{"formula": "Sn2Ag4La3Ge2", "sg": "C2/m", "case": "point defect Al_Sn, 1 in 6", "xc": "PBEsol", "ΔE_sub [eV]": 0.6}
{"formula": "TiTaCo2Al4", "sg": "P4mm", "case": "Zr substituting for Ta, 1 in 4", "xc": "r2SCAN+rVV10", "ΔE_sub [eV]": -0.3}
{"formula": "zincblende mercuric selenide", "sg": "F-43m", "case": "point defect Cr_Hg, 1 in 16", "xc": "r2SCAN+rVV10", "ΔE_sub [eV]": -0.2}
{"formula": "A15 Nb3Pt", "sg": "Pm-3n", "case": "W substituting for Nb, 1 in 24", "xc": "r2SCAN+SOC", "remark": "doubtful: it includes the strain energy of another functional's geometry", "ΔE_sub [eV]": 0.7}
{"formula": "Zn2CdMgTe4", "sg": "P3m1", "case": "point defect Bi_Te (next to 4 Zn), 1 in 16", "xc": "WC", "remark": "doubtful: it includes the strain energy of another functional's geometry", "ΔE_sub [eV]": 1.9}
{"formula": "InLiSi2O6 clinopyroxene", "case": "point defect Zn_In, 1 in 4", "xc": "PBEsol", "ΔE_sub [eV]": 2.6}
{"formula": "Pt2SnTiSe8", "sg": "P-1", "case": "point defect Sb_Pt, 1 in 4", "xc": "r2SCAN+rVV10", "ΔE_sub [eV]": 0.6}
{"formula": "titanium disilicide", "sg": "P3_212", "case": "point defect Ge_Ti, 1 in 9", "xc": "r2SCAN", "ΔE_sub [eV]": 4.4}
{"formula": "diplatinum silicide", "sg": "P31m", "case": "point defect Ir_Pt (11-fold site), 1 in 18", "xc": "PBEsol", "ΔE_sub [eV]": 0.7}
{"formula": "GaAgSc", "sg": "P31m", "case": "point defect Cu_Ag (next to 3 Ga and 6 Sc), 1 in 9", "xc": "r2SCAN", "ΔE_sub [eV]": -0.2}
{"formula": "distrontium stannate", "sg": "Cmce", "case": "point defect Ta_Sn, 1 in 4", "xc": "r2SCAN+D3(BJ)-ATM", "remark": "doubtful: it includes the strain energy of another functional's geometry", "ΔE_sub [eV]": -2.5}
{"formula": "AlBNP", "sg": "Pmc2_1", "case": "point defect O_N, 1 in 8", "xc": "r2SCAN", "ΔE_sub [eV]": -1.1}
{"formula": "BiSb3Se4Te2", "sg": "P1", "case": "point defect P_Sb (site 2 of 3), 1 in 9", "xc": "BEEF-vdW", "ΔE_sub [eV]": 0.8}
{"formula": "Sn5Te7", "sg": "P-3m1", "case": "point defect In_Sn (site 2 of 3), 1 in 15", "xc": "rVV10", "ΔE_sub [eV]": -0.1}
{"formula": "Cs4Rb2SbBi", "sg": "P-6m2", "case": "point defect Ba_Cs (next to 1 Bi, 4 Cs, 3 Rb and 3 Sb), 1 in 16", "xc": "r2SCAN", "ΔE_sub [eV]": -0.1}
{"formula": "TaNb2WS8", "sg": "Pmm2", "case": "Br substituting for S (next to 1 Nb and 2 Ta), 1 in 16", "xc": "rVV10", "ΔE_sub [eV]": -0.3}
{"formula": "VTiMnSe4", "sg": "P1", "case": "point defect Hf_Ti, 1 in 4", "xc": "PBEsol", "remark": "doubtful: it relaxed to a cell whose proportions differ from the given one's by over 8%", "ΔE_sub [eV]": -0.2}
{"formula": "Zn4CdMg3S8", "sg": "P3m1", "case": "point defect Bi_Mg (site 1 of 3), 1 in 9", "xc": "HSE06", "ΔE_sub [eV]": 4.5}
{"formula": "Al2CuNiPt2Ti2", "sg": "P-4m2", "case": "point defect Ag_Ni, 1 in 4", "xc": "PBEsol", "ΔE_sub [eV]": 0.9}
{"formula": "ZnLa2BaO5", "sg": "I4/mcm", "case": "point defect Sr_Ba, 1 in 4", "xc": "HSE06", "ΔE_sub [eV]": 0.3}
{"formula": "CuPt7", "sg": "Fm-3m", "case": "point defect Rh_Pt (next to 12 Pt), 1 in 28", "xc": "HSE06", "ΔE_sub [eV]": 0.0}
{"formula": "tetragonal IrV", "case": "point defect Al_Ir, 1 in 16", "xc": "SevenNet-l3i5 (machine-learned potential)", "ΔE_sub [eV]": 0.5}
{"formula": "VCaB4", "sg": "P6/mmm", "case": "point defect Nb_V, 1 in 4", "xc": "PBEsol", "ΔE_sub [eV]": -0.3}
{"formula": "ZrSnSe4", "sg": "Pmn21", "case": "Ta substituting for Zr, 1 in 4", "xc": "r2SCAN", "remark": "doubtful: it includes the strain energy of another functional's geometry", "ΔE_sub [eV]": 1.6}
{"formula": "Ca3Li4Si2N6", "sg": "C2/m", "case": "point defect P_N (4-fold site), 1 in 12", "xc": "SevenNet-l3i5 (machine-learned potential)", "ΔE_sub [eV]": 1.4}
{"formula": "IrPTe", "sg": "Pca2_1", "case": "point defect As_P, 1 in 8", "xc": "HSE06", "remark": "doubtful: it includes the strain energy of another functional's geometry", "ΔE_sub [eV]": 0.3}
{"formula": "Cu3PSSe3", "sg": "Cm", "case": "point defect Cl_Se (site 1 of 2), 1 in 12", "xc": "MACE-MPA-0 (machine-learned potential)", "ΔE_sub [eV]": -0.4}
{"formula": "Sr7Ca3", "sg": "P-1", "case": "Ba substituting for Sr (site 2 of 4), 1 in 21", "xc": "HSE06", "ΔE_sub [eV]": 0.0}
{"formula": "TiSi2-type Al2Ru", "case": "point defect Br_Ru, 1 in 8", "xc": "HSE06", "remark": "doubtful: it includes the strain energy of another functional's geometry", "ΔE_sub [eV]": 7.3}
{"formula": "Zn4S2SeTe", "sg": "Pm", "case": "point defect Cl_S (site 1 of 2), under -2.4% of biaxial strain in the (001) plane ({10-10} on the underlying hexagonal axes), 1 in 8", "xc": "MACE-MPA-0+D3(BJ) (machine-learned potential)", "ΔE_sub [eV]": 0.4}
{"formula": "CsCl-type RuSi", "sg": "Pm-3m", "case": "Ca substituting for Ru, 1 in 16", "xc": "HSE06", "ΔE_sub [eV]": 5.4}
{"formula": "SnGe13C2", "sg": "Cm", "case": "point defect Al_Ge (site 1 of 13), 1 in 39", "xc": "LDA", "ΔE_sub [eV]": 0.2}